Computed values

According to DFT-LDA, NbTiCN (No. 99) has a density of states within about 0.2 eV of the Fermi level of 0.417 states/eV per atom. According to HSEsol+SOC, IrCoSi4 (No. 166) has a density of states within about 0.2 eV of the Fermi level of 0.242 states/eV per atom. At the HSE12s level, Cu3VY2 (No. 166) shows a density of states within about 0.2 eV of the Fermi level of 0.470 states/eV per atom, a spin polarisation near the Fermi level of -32.20 % and a largest spin moment on one atom of 3.033 μB. At the r2SCAN+SOC level, CrB-type NbB (Cmcm) shows a density of states within about 0.2 eV of the Fermi level of 0.226 states/eV per atom and a mean Fermi velocity of 6.118 10⁵ m/s.